Sn4SeTe7 (Cm) by r²SCAN+rVV10 -> E_form -0.09 eV per atom
Mg2Y3Zn (P-3m1) by HSE06 -> E_form -0.21 eV per atom
NaLiMg2B2N4 (C222) by RPA@r²SCAN -> E_form -0.92 eV per atom
PtAgGa6 (P-6m2) by PBEsol -> E_form -0.04 eV per atom
IrAlS (Pmn21) by AM05 -> E_form -0.48 eV per atom
BeSe (P42/mnm) by SCAN -> E_form -0.88 eV per atom
RuOF (P3m1) by r2SCAN (remark: doubtful: it includes the strain energy of another functional's geometry) -> E_form -1.17 eV per atom
Ti3Mo2Pt (P4/mmm) by HSE06 -> E_form -0.42 eV per atom
Pd4Zn2CdSn (P4/mmm) by r2SCAN -> E_form -0.49 eV per atom
NaAg2InCl6 (R3) by r2SCAN -> E_form -1.23 eV per atom
CaInAlGe2 (P3m1) by RPA@r²SCAN -> E_form -0.34 eV per atom
ZrIrSb (F-43m) by r2SCAN -> E_form -1.11 eV per atom